Relaxed structures from a DFT study of a P vacancy near the interface of HfO2 on In-terminated InP(001)

They can include metastable forms and reference structures, such as a clean host or a free molecule. Learned potentials proposed many of the starting structures, and made any amorphous part.

A periodic cell (H4Hf80In96O182P79, net moment 1 μB), relaxed in HSE06:
441
Lattice="11.8136 11.8136 0 -11.8136 11.8136 0 -0.8021 0.7051 27.9106" pbc="T T T"
H -2.331 10.489 0.119
O 1.336 1.641 0.224
In -2.675 5.613 0.205
O 1.35 13.39 0.237
In -2.674 17.424 0.182
In -0.077 8.826 0.27
In -6.535 9.322 0.273
In 5.272 9.317 0.273
H 9.584 10.508 0.263
In -0.099 20.666 0.268
In -3.091 11.978 0.62
In 8.76 12.008 0.634
In -0.282 14.918 0.737
In -0.251 3.152 0.786
In 2.725 11.926 1.18
In -9.083 11.978 1.153
P -4.621 16.299 1.529
P 7.168 16.314 1.539
P 4.04 7.549 1.64
P 4.016 19.391 1.627
P 1.349 4.844 1.71
P -1.726 7.487 1.682
P 1.323 16.622 1.669
P -1.746 19.311 1.651
P -4.879 10.544 1.809
P 6.944 10.558 1.782
P -7.498 13.735 1.895
P 4.314 13.709 1.878
P 1.043 22.231 2.038
P 1.095 10.29 2.074
P -1.772 13.471 2.143
P 10.032 13.538 2.163
In 5.668 6.056 2.998
In 5.625 17.88 2.991
In -3.324 8.989 3.118
In 8.494 9.009 3.103
In 2.635 15.127 3.239
In -0.249 17.884 3.215
In 2.657 3.349 3.285
In -0.221 6.08 3.272
In 5.597 12.006 3.349
In 2.654 20.752 3.338
In 2.676 8.801 3.437
In -6.21 12.028 3.356
In -3.346 15.002 3.357
In 8.43 15.022 3.383
In -0.301 11.916 3.479
In 11.504 12.022 3.534
P -4.799 7.524 4.608
P 7.07 7.51 4.611
P 4.244 4.705 4.71
P -1.839 10.367 4.744
P 9.948 10.433 4.732
P 1.251 13.498 4.727
P -1.784 16.468 4.732
P 4.188 16.522 4.68
P 1.218 1.817 4.839
P -1.818 4.696 4.762
P -7.742 10.536 4.761
P 4.095 10.483 4.767
P -4.712 13.45 4.822
P 7.04 13.475 4.836
P 1.141 19.344 4.789
P 1.225 7.343 4.97
In -3.353 6.125 6.192
In -6.225 9.019 6.156
In -0.302 8.961 6.225
In 5.615 8.974 6.156
In -3.228 11.92 6.224
In 8.536 11.944 6.22
In 2.636 11.983 6.24
In -0.309 14.935 6.171
In -6.201 14.97 6.194
In 5.539 14.993 6.215
In -3.283 17.916 6.192
In 2.676 17.907 6.21
In -0.336 20.85 6.223
In -0.409 3.22 6.302
In -9.175 12.044 6.253
In 2.732 5.802 6.495
P 1.158 16.431 7.641
P -1.837 7.537 7.667
P 4.147 7.561 7.72
P 7.077 10.448 7.672
P -4.738 10.463 7.662
P 1.134 10.502 7.685
P -1.753 13.424 7.669
P 10.002 13.431 7.71
P 4.089 13.5 7.684
P -7.715 13.563 7.67
P -4.746 16.446 7.699
P 7.022 16.441 7.702
P -1.803 19.373 7.677
P 4.111 19.403 7.693
P 1.126 22.366 7.681
In 2.574 3.541 8.777
In -0.388 5.934 9.02
In -6.221 12.017 9.047
In 5.581 11.966 9.063
In -3.25 14.924 9.103
In 8.487 14.908 9.135
In 2.596 14.975 9.143
In -0.311 17.905 9.132
In 2.596 20.875 9.145
In 5.623 6.125 9.22
In -3.269 9.006 9.185
In 2.597 9.004 9.151
In -0.316 11.957 9.205
In 11.527 12.029 9.223
In 5.545 17.91 9.194
In -3.223 20.847 9.181
P 1.217 1.912 10.431
P 1.073 7.471 10.543
P 4.101 10.531 10.546
P -7.705 10.587 10.524
P -1.835 4.556 10.584
P 4.005 4.697 10.606
P -4.732 13.421 10.555
P 7.033 13.395 10.586
P 1.142 13.512 10.633
P -1.775 16.4 10.571
P 1.113 19.403 10.638
P -4.748 7.543 10.651
P -1.745 10.406 10.682
P 3.995 16.478 10.663
P -4.677 19.379 10.673
P -1.715 22.268 10.686
In -9.163 12.17 11.886
In -6.305 14.914 11.896
In -6.255 9.104 11.994
In 5.59 9.086 12.008
In -3.278 11.903 12.036
In 8.541 11.91 12.046
In 2.658 12.025 12.011
In 5.499 14.897 11.956
In -0.238 3.245 12.073
In -3.269 6.014 12.101
In -0.268 15.054 12.118
In -3.216 17.823 12.107
In 2.503 6.129 12.173
In -0.345 8.852 12.238
In 2.493 17.953 12.207
In -0.325 20.757 12.292
P -10.495 10.633 13.416
P -1.827 13.486 13.415
P 10.01 13.504 13.395
P -4.841 16.332 13.392
P 6.962 16.327 13.425
P -7.731 7.726 13.508
P 4.088 7.709 13.5
P -4.781 10.481 13.547
P 1.285 10.494 13.468
P -7.672 13.489 13.532
P 7.044 10.486 13.561
P 4.129 13.456 13.577
P 0.945 4.779 13.74
P -1.839 7.319 13.722
P -1.808 19.154 13.731
P 0.94 16.587 13.76
In -0.476 11.833 14.669
In -8.984 15.267 14.721
In 2.818 15.255 14.741
In -0.463 23.684 14.684
In -3.526 14.71 14.814
In 8.313 14.709 14.812
In -6.206 17.947 14.752
In 5.592 17.957 14.764
In -3.424 8.879 14.984
In 2.973 9.391 15.05
In -8.856 9.454 15.005
In -6.058 12.12 14.997
In 5.769 12.116 15.028
In -3.406 20.697 14.985
O -1.653 10.171 15.163
O -1.615 21.992 15.156
O 3.986 5.085 15.583
O 3.973 16.898 15.586
In -0.808 6.005 15.77
In -0.807 17.822 15.778
O -2.341 4.307 15.864
O -4.764 7.174 15.871
O -4.643 13.325 15.901
O 7.201 13.324 15.904
O -2.358 16.121 15.859
O -4.759 18.985 15.866
O 4.469 10.65 15.988
O -7.351 10.668 15.98
H 2.11 20.777 16.415
H 2.172 8.943 16.5
O -0.405 7.936 16.72
O -0.231 11.823 16.732
O -0.412 19.749 16.738
O -0.218 23.648 16.742
O -9.297 14.897 16.772
O 2.509 14.901 16.793
Hf -1.117 9.857 17.042
Hf -1.102 21.678 17.041
O 0.944 5.648 17.119
O -3.22 9.042 17.138
O 0.947 17.462 17.125
O -3.21 20.862 17.133
Hf 3.108 5.111 17.41
Hf 3.11 16.936 17.42
O -6.772 12.975 17.628
O 5.05 12.974 17.612
O -4.828 15.436 17.705
O 6.985 15.438 17.706
Hf -2.899 4.088 17.766
O 2.985 7.11 17.85
O -5.017 11.246 17.787
O 6.802 11.247 17.785
Hf -2.895 15.893 17.766
O 2.982 18.943 17.842
Hf -4.638 19.23 17.85
O -1.56 5.747 17.888
Hf -4.641 7.419 17.856
Hf -6.996 10.869 17.925
Hf 4.823 10.865 17.929
O -2.728 13.851 17.893
O 9.092 13.861 17.898
O -1.554 17.549 17.886
O -0.053 2.812 17.958
O -0.07 14.628 17.951
Hf -4.738 13.339 18.144
Hf 7.084 13.341 18.144
Hf 0.966 7.554 18.218
O 5.803 8.82 18.248
Hf -8.438 13.843 18.24
Hf 3.387 13.845 18.242
Hf 0.963 19.364 18.228
O -6.015 8.821 18.253
O 0.593 9.549 18.317
O -2.076 11.116 18.314
O 9.743 11.119 18.309
O -7.433 15.685 18.342
O 4.382 15.688 18.346
O 0.608 21.363 18.313
Hf -0.912 1.079 18.378
O -6.351 6.333 18.392
O -8.896 11.794 18.414
O 2.923 11.795 18.414
Hf -0.915 12.887 18.368
O -6.342 18.147 18.393
Hf 0.061 4.548 18.785
Hf 0.062 16.358 18.788
O -3.974 5.614 18.905
O -3.968 17.425 18.9
Hf -3.731 10.194 19.038
Hf 8.09 10.192 19.031
O 2.032 4.835 19.19
O 2.031 16.668 19.2
Hf -7.581 7.684 19.418
Hf 4.236 7.68 19.415
O -3.323 7.988 19.388
Hf -5.835 16.382 19.436
Hf 5.977 16.384 19.442
O -3.321 19.8 19.381
O -7.839 9.793 19.529
O 3.976 9.79 19.527
O -1.899 4.161 19.586
O -11.388 11.888 19.609
O 0.423 11.889 19.603
O -1.898 15.973 19.592
Hf -9.955 10.449 19.674
Hf 1.856 10.45 19.667
O -5.532 14.406 19.846
O 6.282 14.407 19.846
O -0.225 6.851 19.852
O 2.128 8.197 19.939
O -4.115 12.282 19.89
O 7.703 12.284 19.888
O -0.23 18.662 19.857
O 2.128 20.006 19.948
Hf -2.307 6.328 19.983
Hf -2.308 18.138 19.985
O -8.742 14.286 20.159
O 3.071 14.289 20.159
O -1.426 1.495 20.51
O 4.13 5.61 20.521
O -1.427 13.311 20.511
O 4.134 17.419 20.528
O -5.028 9.826 20.644
O 6.787 9.829 20.637
O -2.344 10.157 20.618
O -2.34 21.97 20.613
O -6.816 12.122 20.712
O 4.999 12.122 20.705
O 0.302 4.065 20.772
O 0.305 15.869 20.774
Hf 2.305 4.302 21.151
Hf 2.309 16.12 21.157
O 0.538 9.902 21.342
Hf -0.87 11.479 21.256
O 0.54 21.714 21.347
Hf -0.866 23.292 21.259
O -6.979 8.001 21.371
O 4.837 8.002 21.369
Hf -6.856 10.223 21.436
Hf 4.958 10.222 21.429
Hf -5.06 13.229 21.41
Hf 6.754 13.228 21.409
Hf -1.581 3.299 21.461
O -8.989 11.1 21.497
O 2.823 11.101 21.488
Hf -1.576 15.113 21.466
O -5.323 16.83 21.475
O 6.491 16.83 21.482
O -2.516 5.235 21.713
Hf 1 7.804 21.72
O -2.513 17.047 21.716
Hf 1.003 19.618 21.732
Hf -8.432 13.084 21.78
Hf 3.384 13.083 21.776
O -3.579 14.574 22.045
O 8.235 14.573 22.049
Hf -3.615 9.914 22.147
Hf 8.199 9.914 22.14
O -9.836 14.507 22.323
O 1.983 14.508 22.327
Hf -6.807 17.949 22.329
Hf 5.008 17.949 22.337
O 1.827 5.981 22.357
O 1.828 17.793 22.365
O -3.621 8 22.537
O -6.809 13.935 22.547
O 5.006 13.933 22.544
O -3.619 19.812 22.527
O -5.082 11.43 22.627
O 6.732 11.429 22.625
O -11.386 12.271 22.617
O 0.428 12.273 22.612
O -2.127 11.191 22.86
O 9.682 11.197 22.856
O -0.444 7.728 22.953
O 2.305 8.769 22.969
O -0.444 19.543 22.962
O 2.305 20.581 22.981
O -7.885 16.357 23.109
O 3.93 16.355 23.115
O -0.619 3.371 23.226
Hf -3.946 4.628 23.162
O -0.612 15.196 23.244
Hf -3.95 16.442 23.157
Hf -10.193 10.693 23.268
Hf 1.618 10.691 23.259
O -7.168 10.179 23.427
O 4.639 10.184 23.42
O -9.096 12.565 23.758
O 2.721 12.561 23.751
Hf 0.749 2.075 23.907
O -5.296 6.063 23.865
Hf 0.759 13.883 23.907
O -5.297 17.881 23.858
O 4.029 6.809 24.13
O 4.03 18.62 24.138
O -2.729 5.959 24.323
O -3.783 9.863 24.298
O 8.032 9.861 24.287
O -0.054 10.026 24.323
O -2.73 17.772 24.319
O -0.053 21.842 24.324
Hf 2.216 5.678 24.4
Hf -7.186 14.832 24.427
Hf 4.629 14.829 24.427
O -5.242 15.095 24.358
O 6.573 15.089 24.354
Hf 2.218 17.489 24.413
Hf -3.773 7.761 24.51
Hf -3.77 19.574 24.501
O -2.84 3.463 24.598
Hf -5.568 10.917 24.628
Hf 6.244 10.906 24.625
O -2.84 15.275 24.58
O 2.171 3.6 24.687
O 2.167 15.411 24.696
O -0.98 0.911 24.762
O 0.172 5.904 24.823
O -5.82 8.461 24.804
O 5.99 8.471 24.795
Hf -8.07 8.808 24.795
Hf 3.739 8.811 24.783
Hf -1.927 10.802 24.833
O -0.976 12.72 24.761
O 0.176 17.723 24.827
Hf -1.93 22.618 24.829
Hf -0.11 8.046 24.92
O -6.615 12.728 24.942
O 5.203 12.724 24.94
Hf -0.109 19.866 24.929
O -9.346 10.375 25.119
O 2.462 10.374 25.111
Hf -1.401 4.695 25.226
Hf -1.392 16.501 25.202
O 1.96 7.61 25.263
O 7.95 12.049 25.29
O -3.861 12.066 25.27
O 1.962 19.424 25.279
O -2.013 8.585 25.4
O -2.015 20.399 25.397
Hf -3.964 13.986 25.628
Hf 7.841 13.977 25.627
Hf -6.317 6.547 25.722
Hf -6.321 18.366 25.712
Hf -8.428 12.098 25.783
Hf 3.387 12.094 25.777
O -0.085 3.235 25.857
O -10.386 13.05 25.918
O 1.425 13.053 25.897
O -0.086 15.06 25.899
O -6.829 16.434 25.996
O 4.989 16.425 25.999
O -6.98 10.446 26.121
O 4.829 10.444 26.117
O -4.468 6.871 26.418
O -8.103 14.213 26.412
O 3.711 14.203 26.406
O -4.474 18.693 26.405
Hf -0.615 1.215 26.648
O -7.648 7.761 26.649
O 4.159 7.766 26.643
Hf -0.611 13.019 26.647
Hf 1.845 3.287 26.666
O 2.225 5.245 26.686
Hf 1.847 15.09 26.678
O 2.232 17.053 26.688
O -1.133 11.077 26.796
O -1.14 22.897 26.779
O 9.411 13.849 26.98
O -2.389 13.863 26.973
O 0.236 8.207 27.085
O 0.229 20.044 27.094
O -2.007 5.065 27.178
O -2.022 16.871 27.155
O -5.07 14.073 27.317
O 6.748 14.075 27.322
In 2.044 7.186 27.491
In 2.027 18.996 27.496
O -8.694 11.608 27.76
O 3.106 11.593 27.75
In -6.678 15.289 27.833
In 5.133 15.28 27.835

A periodic cell (H4Hf80In96O182P79, charge -1), relaxed in HSE06:
441
Lattice="11.8136 11.8136 0 -11.8136 11.8136 0 -0.8021 0.7051 27.9106" pbc="T T T"
H -2.373 10.498 0.066
O 1.33 1.659 0.219
In -2.685 5.621 0.222
H 9.565 10.513 0.231
O 1.351 13.386 0.236
In -2.663 17.434 0.181
In -0.074 8.823 0.278
In -6.539 9.337 0.285
In 5.276 9.326 0.284
In -0.082 20.691 0.29
In -3.108 11.977 0.622
In 8.763 12.014 0.637
In -0.28 14.918 0.74
In -0.239 3.174 0.821
In 2.724 11.918 1.188
In -9.088 11.992 1.164
P -4.602 16.3 1.521
P 7.146 16.32 1.53
P 4.05 7.548 1.642
P 3.997 19.409 1.626
P 1.358 4.86 1.74
P -1.723 7.492 1.692
P 1.323 16.621 1.671
P -1.737 19.324 1.651
P -4.886 10.553 1.822
P 6.948 10.567 1.789
P 4.309 13.708 1.874
P -7.514 13.757 1.907
P 1.106 10.272 2.085
P -1.763 13.458 2.137
P 1.017 22.285 2.075
P 10.027 13.551 2.163
In 5.691 6.056 2.994
In 5.602 17.888 2.985
In -3.329 8.989 3.124
In 8.514 9.031 3.113
In 2.633 15.121 3.243
In -0.244 17.893 3.217
In 2.638 3.357 3.346
In -0.235 6.073 3.312
In 2.639 20.784 3.339
In -6.222 12.044 3.361
In 5.59 12.005 3.356
In -3.331 14.998 3.35
In 8.416 15.035 3.383
In 2.671 8.764 3.465
In -0.299 11.9 3.481
In -0.3 0.307 3.616
P -4.841 7.546 4.595
P 7.091 7.52 4.606
P 4.291 4.71 4.698
P -1.825 10.346 4.747
P 9.958 10.465 4.737
P 1.253 13.486 4.727
P -1.774 16.467 4.729
P 4.18 16.522 4.68
P -1.859 4.696 4.756
P 4.095 10.47 4.766
P -7.769 10.571 4.767
P -4.685 13.439 4.812
P 7.03 13.477 4.832
P 1.139 19.358 4.789
P 1.149 1.954 4.968
P 1.255 7.289 5.016
In -3.382 6.15 6.162
In -0.301 8.915 6.235
In -6.252 9.043 6.153
In 5.634 8.98 6.16
In -3.215 11.902 6.221
In 2.634 11.962 6.244
In 8.54 11.969 6.234
In -0.304 14.928 6.169
In -6.167 14.964 6.182
In 5.538 14.995 6.221
In -3.271 17.921 6.191
In 2.672 17.915 6.208
In -0.332 20.876 6.226
In -9.203 12.107 6.251
In -0.429 3.516 6.578
In 2.817 5.727 6.565
P 1.16 16.429 7.639
P -1.863 7.52 7.666
P 4.188 7.57 7.718
P -4.727 10.448 7.657
P 1.137 10.474 7.684
P 7.087 10.456 7.671
P -1.744 13.413 7.666
P -7.651 13.535 7.664
P 4.084 13.49 7.681
P 9.987 13.455 7.7
P -4.725 16.446 7.701
P 7.021 16.44 7.702
P -1.793 19.382 7.674
P 4.103 19.41 7.694
P 1.127 22.393 7.683
In 2.725 3.586 8.728
In -0.439 5.681 8.766
In -6.19 11.997 9.047
In 5.561 11.942 9.063
In -3.237 14.916 9.102
In 2.594 14.966 9.141
In -0.306 17.91 9.129
In 2.593 20.894 9.139
In -0.291 0.266 9.207
In 2.574 8.938 9.153
In -3.269 8.981 9.175
In -0.31 11.934 9.195
In 8.462 14.878 9.158
In 5.543 17.907 9.185
In -6.158 17.953 9.228
In -3.208 20.863 9.18
P 1.249 1.963 10.385
P 1.017 7.333 10.426
P 4.08 10.497 10.535
P -7.703 10.596 10.526
P -1.867 4.558 10.577
P 4.071 4.696 10.635
P -4.706 13.406 10.561
P 6.996 13.373 10.599
P 1.143 13.496 10.63
P -1.763 16.396 10.571
P 1.116 19.411 10.635
P -4.762 7.541 10.654
P -1.74 10.382 10.67
P 3.987 16.476 10.661
P -4.646 19.389 10.681
P -1.699 22.289 10.68
In -9.169 12.203 11.858
In -6.264 14.906 11.912
In -0.242 3.257 12.034
In -6.262 9.104 11.991
In 5.59 9.079 12.001
In -3.257 11.881 12.035
In 8.539 11.909 12.042
In 2.653 11.997 12.006
In 5.479 14.889 11.963
In -3.282 6 12.092
In 2.488 6.119 12.124
In -0.326 8.767 12.15
In -0.261 15.041 12.115
In -3.198 17.821 12.11
In 2.49 17.954 12.202
In -0.321 20.772 12.284
P 1.278 10.435 13.431
P -10.487 10.654 13.402
P -1.807 13.466 13.419
P 10.016 13.505 13.382
P -4.808 16.325 13.409
P 6.948 16.318 13.428
P -7.736 7.727 13.511
P 4.082 7.691 13.479
P -4.777 10.473 13.544
P -7.664 13.488 13.529
P 7.043 10.48 13.558
P 4.109 13.441 13.582
P 0.947 4.774 13.725
P -1.84 7.305 13.708
P -1.794 19.158 13.733
P 0.94 16.583 13.757
In -0.459 11.792 14.648
In -8.981 15.269 14.709
In 2.812 15.251 14.744
In -6.203 17.942 14.736
In -0.464 23.686 14.678
In -3.502 14.692 14.82
In 8.314 14.701 14.798
In 5.587 17.954 14.76
In -3.42 8.865 14.974
In 2.977 9.373 15.032
In -8.861 9.466 14.995
In -6.052 12.116 14.989
In 5.768 12.111 15.02
In -3.404 20.693 14.98
O -1.661 10.16 15.166
O -1.612 21.991 15.155
O 3.993 5.083 15.581
O 3.969 16.894 15.589
In -0.799 5.996 15.751
In -0.797 17.816 15.773
O -2.341 4.298 15.856
O -4.766 7.168 15.869
O -4.636 13.316 15.904
O 7.2 13.319 15.901
O -2.338 16.112 15.865
O -4.762 18.983 15.863
O 4.466 10.642 15.984
O -7.347 10.667 15.98
H 2.105 20.786 16.406
H 2.176 8.935 16.488
O -0.403 7.928 16.717
O -0.232 11.812 16.722
O -0.41 19.744 16.742
O -0.217 23.644 16.739
O -9.29 14.894 16.767
O 2.51 14.901 16.798
Hf -1.12 9.847 17.04
Hf -1.1 21.674 17.038
O 0.949 5.643 17.113
O -3.222 9.035 17.137
O 0.951 17.458 17.128
O -3.209 20.858 17.13
Hf 3.112 5.106 17.404
Hf 3.114 16.935 17.424
O -6.768 12.972 17.633
O 5.05 12.97 17.614
O -4.822 15.43 17.706
O 6.985 15.433 17.706
Hf -2.898 4.083 17.756
O 2.988 7.106 17.848
O -5.014 11.241 17.792
O 6.803 11.242 17.784
Hf -2.889 15.889 17.767
O 2.982 18.944 17.843
Hf -4.637 19.227 17.845
O -1.555 5.739 17.878
Hf -4.64 7.416 17.851
Hf -6.994 10.866 17.924
Hf 4.822 10.86 17.922
O -2.722 13.846 17.892
O 9.094 13.856 17.895
O -1.548 17.547 17.892
O -0.047 2.804 17.955
O -0.06 14.619 17.956
Hf -4.733 13.334 18.144
Hf 7.085 13.337 18.14
Hf 0.969 7.549 18.213
O 5.804 8.817 18.246
Hf -8.436 13.842 18.238
Hf 3.388 13.841 18.244
Hf 0.964 19.361 18.232
O -6.013 8.817 18.255
O 0.596 9.543 18.313
O -2.073 11.107 18.316
O 9.744 11.114 18.307
O -7.429 15.683 18.341
O 4.383 15.685 18.35
O 0.612 21.361 18.314
Hf -0.91 1.073 18.374
O -6.353 6.328 18.389
O -8.894 11.792 18.413
O 2.923 11.792 18.413
Hf -0.909 12.876 18.359
O -6.338 18.144 18.394
Hf 0.064 4.542 18.777
Hf 0.067 16.351 18.79
O -3.972 5.612 18.896
O -3.965 17.421 18.896
Hf -3.729 10.187 19.04
Hf 8.091 10.188 19.03
O 2.035 4.83 19.185
O 2.034 16.67 19.205
Hf -7.579 7.682 19.42
Hf 4.237 7.676 19.415
O -3.321 7.983 19.388
Hf -5.832 16.379 19.433
Hf 5.981 16.382 19.44
O -3.319 19.797 19.379
O -7.837 9.792 19.53
O 3.977 9.787 19.525
O -1.898 4.156 19.577
O -11.386 11.884 19.608
O 0.423 11.883 19.601
O -1.894 15.966 19.592
Hf -9.953 10.446 19.674
Hf 1.858 10.444 19.665
O -0.224 6.848 19.846
O -5.529 14.404 19.847
O 6.283 14.404 19.845
O 2.129 8.192 19.938
O -4.112 12.28 19.892
O 7.703 12.281 19.887
O -0.228 18.664 19.863
Hf -2.302 6.321 19.974
Hf -2.304 18.136 19.98
O 2.131 20.004 19.952
O -8.741 14.283 20.158
O 3.07 14.286 20.16
O -1.426 1.489 20.506
O 4.128 5.61 20.521
O -1.424 13.306 20.511
O 4.135 17.424 20.528
O -5.027 9.824 20.647
O 6.789 9.826 20.636
O -2.345 10.154 20.622
O -2.338 21.968 20.613
O -6.815 12.121 20.715
O 4.999 12.119 20.705
O 0.302 4.063 20.764
O 0.308 15.867 20.777
Hf 2.303 4.301 21.147
Hf 2.312 16.12 21.162
O 0.538 9.899 21.341
Hf -0.869 11.477 21.255
O 0.542 21.712 21.347
Hf -0.864 23.289 21.259
O -6.977 8.002 21.374
O 4.838 8.001 21.368
Hf -6.855 10.221 21.438
Hf 4.96 10.219 21.429
Hf -5.06 13.228 21.41
Hf 6.754 13.226 21.408
Hf -1.583 3.294 21.453
O -8.987 11.098 21.499
O 2.823 11.097 21.488
Hf -1.574 15.108 21.466
O -5.322 16.83 21.472
O 6.494 16.83 21.479
O -2.515 5.234 21.706
Hf 1.002 7.802 21.721
O -2.51 17.045 21.712
Hf 1.003 19.617 21.736
Hf -8.431 13.084 21.782
Hf 3.384 13.079 21.776
O -3.577 14.573 22.045
O 8.235 14.571 22.049
Hf 8.201 9.914 22.14
Hf -3.616 9.915 22.152
O -9.834 14.507 22.322
O 1.985 14.505 22.329
Hf -6.807 17.947 22.329
Hf 5.011 17.948 22.337
O 1.825 5.978 22.358
O 1.825 17.791 22.369
O -3.625 8.002 22.543
O -6.808 13.934 22.549
O 5.006 13.93 22.542
O -3.617 19.812 22.526
O -5.082 11.43 22.629
O 6.731 11.425 22.623
O -11.384 12.267 22.617
O 0.43 12.271 22.611
O -2.124 11.187 22.863
O 9.685 11.194 22.856
O -0.441 7.727 22.955
O 2.305 8.767 22.969
O -0.441 19.547 22.968
O 2.307 20.58 22.984
O -7.881 16.356 23.11
O 3.929 16.353 23.106
O -0.62 3.354 23.208
Hf -3.94 4.629 23.161
O -0.609 15.192 23.243
Hf -3.947 16.443 23.155
Hf -10.191 10.692 23.27
Hf 1.619 10.689 23.26
O -7.165 10.177 23.431
O 4.639 10.182 23.42
O -9.097 12.564 23.759
O 2.722 12.558 23.751
Hf 0.746 2.076 23.906
O -5.293 6.06 23.864
Hf 0.761 13.881 23.909
O -5.295 17.882 23.855
O 4.03 6.808 24.129
O 4.03 18.617 24.139
O -2.726 5.963 24.324
O -3.786 9.866 24.305
O 8.034 9.861 24.287
O -0.053 10.026 24.325
O 6.574 15.088 24.346
O -2.727 17.772 24.317
O -0.051 21.844 24.328
Hf 2.214 5.679 24.403
Hf -7.186 14.835 24.431
Hf 4.629 14.829 24.425
O -5.241 15.098 24.357
Hf 2.219 17.489 24.419
Hf -3.773 7.762 24.516
Hf -3.768 19.574 24.501
O -2.838 3.47 24.604
Hf -5.57 10.924 24.632
Hf 6.244 10.902 24.626
O -2.838 15.278 24.577
O 2.173 3.601 24.686
O 2.172 15.411 24.698
O -0.979 0.91 24.763
O 0.167 5.903 24.829
O -5.822 8.455 24.808
O 5.992 8.472 24.795
Hf -8.067 8.806 24.802
Hf 3.739 8.809 24.788
Hf -1.927 10.802 24.837
O -0.972 12.717 24.762
O 0.177 17.726 24.832
Hf -1.929 22.621 24.833
Hf -0.109 8.046 24.924
O -6.619 12.73 24.944
O 5.204 12.722 24.939
Hf -0.108 19.871 24.937
O -9.344 10.375 25.122
O 2.463 10.373 25.112
Hf -1.39 16.501 25.204
Hf -1.41 4.705 25.253
O 1.96 7.609 25.265
O 7.95 12.05 25.283
O -3.861 12.076 25.259
O 1.963 19.424 25.284
O -2.012 8.587 25.401
O -2.015 20.399 25.396
Hf -3.963 13.992 25.63
Hf 7.837 13.977 25.624
Hf -6.316 6.544 25.725
Hf -6.318 18.364 25.712
O -0.085 3.235 25.84
Hf -8.433 12.1 25.788
Hf 3.389 12.093 25.779
O -10.387 13.052 25.921
O 1.427 13.052 25.897
O -0.081 15.059 25.895
O -6.83 16.435 25.997
O 4.984 16.421 25.986
O -6.979 10.448 26.127
O 4.829 10.443 26.12
O -4.464 6.865 26.419
O -8.104 14.216 26.414
O 3.713 14.201 26.404
O -4.469 18.692 26.402
O 4.161 7.76 26.64
Hf -0.612 13.021 26.65
Hf -0.62 1.226 26.651
Hf 1.843 3.288 26.665
O 2.22 5.247 26.685
O -7.647 7.753 26.65
Hf 1.85 15.087 26.681
O 2.229 17.052 26.69
O -1.135 11.078 26.803
O -1.136 22.904 26.782
O -2.385 13.873 26.966
O 9.405 13.852 26.972
O 0.237 8.207 27.086
O 0.231 20.062 27.1
O -2.005 5.074 27.197
O -2.014 16.875 27.154
O -5.074 14.076 27.316
O 6.745 14.077 27.317
In 2.042 7.183 27.504
In 2.022 18.998 27.502
O -8.701 11.618 27.765
O 3.107 11.595 27.751
In -6.682 15.293 27.842
In 5.132 15.283 27.834
